Calculated properties

Formula; System; Functional; Remark; Logarithmic forward prefactor log10(νf/s⁻¹) at 250 °C; Common logarithm of the forward-reaction rate coefficient in s⁻¹ at 250 °C
W (110), bare; "reaction CHO2* → CHO* + O* at a full inhibitor layer of HCOOH (bound by HCOOH → CHO2* + ½ H2; 7.4 per nm²), 1.48 nm² cell"; transition-state theory on r2SCAN+rVV10; "this method missed its lab check on layers' densities and losses; a higher saddle may lie on the way; with estimated vibrations"; 13.1; -2.8
Cu (111), bare; "reaction C2H5S* → C2H5* + S* at a full inhibitor layer of ethanethiol (bound by EtSH → C2H5S* + ½ H2; 6.1 per nm²), 1.48 nm² cell"; transition-state theory on r2SCAN+rVV10; "this method missed its lab check on layers' densities and losses; a higher saddle may lie on the way; a surface atom is also pulled from its site"; 13.3; 0.9